Simulation summary

r2SCAN predicts that MgZnS₂ (I-42d) has a static εr of 7.3.
r2SCAN predicts that Na₂PdO₃ (C2/m) has a static εr of 10.4.
r2SCAN gives Li2SrSiO4 (P3121) a static εr of 7.8.
r2SCAN predicts that AgMgAsO₄ (I-4) has a static εr of 6.3.
r2SCAN gives Ca3Hf2ZrN6 (C2/m) a static εr of 66.4.
r²SCAN and r²SCAN+rVV10 predicts that Ba₂BiInS₅ (Cmc2₁) has a static εr of 23.5.
r²SCAN and r²SCAN+rVV10 predicts that CdC₁₀N₂H₈I₂ (Cmmm) (remark: has imaginary modes) has a static εr of 5.0.
r²SCAN and r²SCAN+rVV10 predicts that Se₂S (P2₁) has a static εr of 8.5.